HSE gives TaSrNO2 (#99) a density of 7.755 g/cm³, a mean distance to the nearest neighbour of 2.080 Å, a lattice constant a of 3.969 Å, a lattice constant c of 4.276 Å and a mean distance from the Sr site to its 12 nearest neighbours of 2.891 Å. r²SCAN predicts that TeSeO6 (#155) (2/2 superlattice) has a density of 6.003 g/cm³, a mean distance to the nearest neighbour of 1.838 Å, a lattice constant a of 4.784 Å, a lattice constant c of 25.34 Å, a mean distance from Te to its 6 nearest neighbours of 1.916 Å and a mean distance from Se to its 6 nearest neighbours of 1.815 Å. r²SCAN gives ordered Sn0.5Si0.5PbO4 (#65) a density of 8.034 g/cm³, a mean distance to the nearest neighbour of 1.922 Å, a lattice constant a of 6.685 Å, a lattice constant b of 6.729 Å, a lattice constant c of 6.334 Å and a mean distance from the Pb site to its 6 nearest neighbours of 2.154 Å. HSE gives SnTiCa2O6 (#225) a density of 4.694 g/cm³, a mean distance to the nearest neighbour of 2.101 Å, a lattice constant a of 7.857 Å and a mean distance from Ca to its 12 nearest neighbours of 2.778 Å. r²SCAN predicts that InHfTaC (#164) has a density of 12.24 g/cm³, a mean distance to the nearest neighbour of 2.424 Å, a lattice constant a of 3.233 Å, a lattice constant c of 14.57 Å and a mean distance from the Hf site to its 3 nearest neighbours of 2.243 Å. r²SCAN predicts that Nb4Hf2CN5 (#156) has a density of 10.06 g/cm³, a mean distance to the nearest neighbour of 2.211 Å, a lattice constant a of 3.169 Å, a lattice constant c of 15.39 Å and a mean distance from the Nb site to its 6 nearest neighbours of 2.227 Å. Experimentally, ZnAl2Se4 (chalcopyrite type, I-4) has a density of 4.37 g/cm³. r²SCAN predicts that zinc aluminum selenide (ZnAl2Se4) (#111) has a density of 4.317 g/cm³, a mean distance to the nearest neighbour of 2.417 Å, a lattice constant a of 5.449 Å, a lattice constant c of 5.638 Å and a mean distance from the Al site to its 4 nearest neighbours of 2.410 Å. r²SCAN gives InB3P2Sb2 (#35) a density of 4.950 g/cm³, a mean distance to the nearest neighbour of 2.083 Å, a lattice constant a of 6.422 Å, a lattice constant b of 7.508 Å, a lattice constant c of 6.299 Å and a mean distance from the In site to its 4 nearest neighbours of 2.727 Å. r²SCAN gives Hg3SSe2 (#15) a density of 7.838 g/cm³, a mean distance to the nearest neighbour of 2.431 Å, a lattice constant a of 7.413 Å, a lattice constant b of 13.42 Å, a lattice constant c of 7.377 Å and a β of the conventional cell of 113.9 °. HSE predicts that ScSn3C3N (Pm) has a density of 5.998 g/cm³, a mean distance to the nearest neighbour of 2.145 Å, a lattice constant a of 5.698 Å, a lattice constant b of 3.563 Å, a lattice constant c of 6.153 Å and a β of the conventional cell of 90.27 °. r²SCAN predicts that Zn4BeMgSe2Te4 (#8) has a density of 5.101 g/cm³, a mean distance to the nearest neighbour of 2.465 Å, a lattice constant a of 7.237 Å, a lattice constant b of 12.63 Å, a lattice constant c of 7.236 Å and a β of the conventional cell of 108.6 °. HSE gives RhZnTlI6 (#149) a density of 5.434 g/cm³, a mean distance to the nearest neighbour of 2.788 Å, a lattice constant a of 7.169 Å, a lattice constant c of 7.785 Å and a mean distance from the Zn site to its 6 nearest neighbours of 2.835 Å. r²SCAN gives ordered Mg4.5Cd0.5In (#164) a density of 3.522 g/cm³, a mean distance to the nearest neighbour of 3.122 Å, a lattice constant a of 6.259 Å, a lattice constant c of 7.794 Å and a mean distance from the Mg site to its 12 nearest neighbours of 3.147 Å. r²SCAN gives Ag4Cu4Ge (#139) a density of 9.487 g/cm³, a mean distance to the nearest neighbour of 2.617 Å, a lattice constant a of 8.237 Å, a lattice constant c of 3.913 Å, a mean distance from Cu to its 12 nearest neighbours of 2.718 Å and a mean distance from Ag to its 12 nearest neighbours of 2.776 Å. Experimentally, CoTiO3 (R-3) has a density of 5 g/cm³ and a = 5.066, c = 13.918 Å (ilmenite type, 298 K, X-ray diffraction). r²SCAN predicts that cobalt titanate (CoTiO3) (#148) has a density of 5.045 g/cm³, a mean distance to the nearest neighbour of 1.905 Å, a lattice constant a of 5.052 Å, a lattice constant c of 13.83 Å and a mean distance from the Ti site to its 6 nearest neighbours of 1.983 Å. r²SCAN gives Sr4Po3S (#221) a density of 5.603 g/cm³, a mean distance to the nearest neighbour of 3.344 Å, a lattice constant a of 6.688 Å, a mean distance from Po to its 6 nearest neighbours of 3.344 Å and a mean distance from S to its 6 nearest neighbours of 3.344 Å. Experimentally, Cs2HfI6 (Fm-3m) has a = 11.609 Å (K2PtCl6 type). HSE predicts that vacancy-ordered double perovskite cesium hafnium iodide has a density of 4.727 g/cm³, a mean distance to the nearest neighbour of 3.153 Å, a lattice constant a of 11.92 Å and a mean distance from the I site to its first shell of neighbours of 2.849 Å. r²SCAN predicts that ordered Na0.5Li1.5SrS2 (#8) has a density of 2.667 g/cm³, a mean distance to the nearest neighbour of 2.619 Å, a lattice constant a of 15.73 Å, a lattice constant b of 4.228 Å, a lattice constant c of 7.345 Å and a β of the conventional cell of 117.7 °. r²SCAN gives ordered Ga0.6Al0.4As0.8Sb0.2 (#160) a density of 4.741 g/cm³, a mean distance to the nearest neighbour of 2.471 Å, a lattice constant a of 4.078 Å, a lattice constant c of 49.94 Å and a mean distance from the As site to its 4 nearest neighbours of 2.477 Å. Experiment gives GdB6 (Pm-3m) a density of 5.27 g/cm³ (X-ray density) and a = 4.106 Å (CaB6 type). GGA-PBEsol predicts that GdB6 (Pm-3m) has a density of 5.400 g/cm³, a mean distance to the nearest neighbour of 1.824 Å, a lattice constant a of 4.088 Å and a mean distance from the Gd site to its 24 nearest neighbours of 3.003 Å. When Cu2HgSiSe4 (wurtz-stannite, Pmn21) is measured, the density is 6.248 g/cm³ (300 K, X-ray). r²SCAN predicts that Cu2HgSiSe4 (I-42m) has a density of 6.183 g/cm³, a mean distance to the nearest neighbour of 2.382 Å, a lattice constant a of 5.758 Å, a lattice constant c of 10.88 Å and a mean distance from the Se site to its 4 nearest neighbours of 2.457 Å. r²SCAN gives ordered AgFeTe0.5S1.5 (#5) (remark: not the ground state; doubtful) a density of 5.717 g/cm³, a mean distance to the nearest neighbour of 2.241 Å, a lattice constant a of 11.20 Å, a lattice constant b of 5.809 Å, a lattice constant c of 5.526 Å and a β of the conventional cell of 117.0 °. r²SCAN+D3(BJ) gives ZrN2O6F2 (#164) a density of 3.236 g/cm³, a mean distance to the nearest neighbour of 1.409 Å, a lattice constant a of 5.089 Å, a lattice constant c of 5.793 Å and a mean distance from the N site to its 4 nearest neighbours of 1.356 Å. r²SCAN predicts that CuBa (#166) has a density of 4.654 g/cm³, a mean distance to the nearest neighbour of 2.936 Å, a lattice constant a of 4.455 Å, a lattice constant c of 25.02 Å and a mean distance from the Ba site to its 6 nearest neighbours of 3.302 Å.